substitutional Mn at a lattice site 2.2 Å below the stepped Ir(211) surface / rev-vdW-DF2 (remark: this method missed its lab check on pure metals; its moment differs between functionals, so its structure may too) / Mn-for-Ir replacement energy relative to a single Mn atom in vacuum and solid Ir -4.75 eV / energy of the impurity at this site relative to the same kind of site 4.6 Å deep (negative means more stable here) -0.31 eV
one Ga atom filling a single Si vacancy 2.5 Å beneath the Ni/Si-terminated (111) facet of NiSi, crystal axes b, a, c in order of increasing length / r²SCAN+rVV10 on rescaled rev-vdW-DF2 geometries (remark: the same calculation in rev-vdW-DF2 missed its lab check on pure metals) / substitution energy of Ga for Si (Ga referenced to gas-phase GaH3 minus 3/2 H2, Si to solid Si) -1.22 eV / energy of the impurity at this site relative to the same kind of site 4.9 Å deep (negative means more stable here) 0.10 eV
Si-terminated C54-TiSi2(111) with one Ti atom 4.7 Å below the surface replaced by Sn, axes chosen so that a < b < c / r²SCAN+rVV10 on rescaled rev-vdW-DF2 geometries (remark: the same calculation in rev-vdW-DF2 missed its lab check on pure metals; the clean surface is partly reconstructed) / substitutional energy of Sn at the Ti site (reference states: crystalline α-Sn and Ti) 4.92 eV
Cl in place of one Zr atom 4.6 Å below the Si-terminated ZrSi2(021) surface, axes c < a < b, Cl relaxes off the site / r²SCAN+rVV10 on rescaled rev-vdW-DF2 geometries (remark: the same calculation in rev-vdW-DF2 missed its lab check on pure metals) / E_sub (Cl from HCl(g) − ½H2(g), Zr to Zr(s)) 5.76 eV
Al_Si defect in the topmost plane of the Si-terminated (10-12) surface of NbSi2 / RPBE on rescaled rev-vdW-DF2 geometries (remark: the same calculation in rev-vdW-DF2 missed its lab check on pure metals) / substitution energy of Al for Si relative to bulk Al and bulk Si 0.64 eV / energy of the impurity at this site relative to the same kind of site 4.1 Å deep (negative means more stable here) 0.29 eV
Si-terminated IrSi(011) with one Ir atom 0.6 Å below the surface replaced by Ga, lattice constants ordered b < a < c, gallium displaced from the site upon relaxation / r²SCAN+rVV10 on rescaled rev-vdW-DF2 geometries (remark: the same calculation in rev-vdW-DF2 missed its lab check on pure metals) / substitution energy of Ga for Ir (Ga referenced to gas-phase GaH3 minus 3/2 H2, Ir to solid Ir) -0.88 eV
Cu_Si in CoSi2(111) (Si termination, depth 4.5 Å) / RPBE on rescaled rev-vdW-DF2 geometries (remark: the same calculation in rev-vdW-DF2 missed its lab check on pure metals; the thin clean slab is slightly more stable with its upper planes slid) / substitution energy of Cu for Si relative to bulk Cu and bulk Si 1.21 eV / energy of the impurity at this site relative to the same kind of site 6.1 Å deep (negative means more stable here) 0.00 eV
Hf in place of one Ru atom 3.0 Å below the Ru(10-10) surface / BEEF-vdW on rescaled rev-vdW-DF2 geometries (remark: the same calculation in rev-vdW-DF2 missed its lab check on pure metals) / substitution energy of Hf for Ru relative to bulk Hf and bulk Ru -0.99 eV / energy of the impurity at this site relative to the same kind of site 4.6 Å deep (negative means more stable here) -0.23 eV
one Mo atom filling a single Sc vacancy 0.2 Å beneath the Al/Sc-terminated (111) facet of Al3Sc / RPBE on rescaled rev-vdW-DF2 geometries (remark: the same calculation in rev-vdW-DF2 missed its lab check on pure metals) / substitution energy of Mo for Sc relative to bulk Mo and bulk Sc 0.65 eV / energy of the impurity at this site relative to the same kind of site 4.9 Å deep (negative means more stable here) -0.68 eV
single B-for-Co substitution 0.1 Å under the mixed Co–Si termination of CoSi(100) / BEEF-vdW on rescaled rev-vdW-DF2 geometries (remark: the same calculation in rev-vdW-DF2 missed its lab check on pure metals; the clean slab may be magnetic) / substitution energy of B for Co (B referenced to gas-phase BH3 minus 3/2 H2, Co to ferromagnetic bulk Co) 0.51 eV
N_Rh substitutional defect 0.5 Å beneath the Si-terminated MnP-type RhSi(011) surface, lattice constants ordered b < a < c, nitrogen displaced from the site upon relaxation / BEEF-vdW on rescaled rev-vdW-DF2 geometries (remark: the same calculation in rev-vdW-DF2 missed its lab check on pure metals) / substitution energy of N for Rh (N referenced to gas-phase NH3 minus 3/2 H2, Rh to solid Rh) 2.93 eV / energy of the impurity at this site relative to the same kind of site 3.3 Å deep (negative means more stable here) -0.59 eV
P in place of one Ni atom 2.0 Å below the ferromagnetic Ni(111) surface / r²SCAN+rVV10 on rescaled rev-vdW-DF2 geometries (remark: the same calculation in rev-vdW-DF2 missed its lab check on pure metals) / substitution energy of P for Ni (P referenced to gas-phase PH3 minus 3/2 H2, Ni to ferromagnetic bulk Ni) -1.05 eV / energy of the impurity at this site relative to the same kind of site 4.0 Å deep (negative means more stable here) 0.08 eV